Within DFT (PBEsol), Ag3Mg (P6_3/mmc) (on the lattice of PdAg3) is found to have a bulk resistivity at room temperature of 3 μΩ·cm. MoW2Ta2N5 (P3m1) (+0.8% uniaxial strain along [0001]) was studied in DFT (PBEsol), where its bulk resistivity at room temperature equals 63 μΩ·cm. Within DFT (PBEsol), Pd4Si (Cmmm) is found to have a bulk resistivity at room temperature of 8 μΩ·cm. Experimentally, Pd4Si (amorphous) has a resistivity of 102 μΩ cm (metallic glass). MoHf4 (R-3m) was studied in DFT (PBEsol), where its bulk resistivity at room temperature equals 47 μΩ·cm. Ta4CN (I-4m2) was studied in r2SCAN meta-GGA (remark: doubtful), where its bulk resistivity at room temperature equals 110 μΩ·cm. Within DFT (PBEsol), ZrTiC (R-3m) is found to have a bulk resistivity at room temperature of 24 μΩ·cm. MoTa (Cmme) was studied in DFT (PBEsol), where its bulk resistivity at room temperature equals 7 μΩ·cm. PdPt3 (Cmmm) (on the lattice of Pt3Cu) was studied in DFT (PBEsol), where its bulk resistivity at room temperature equals 7 μΩ·cm.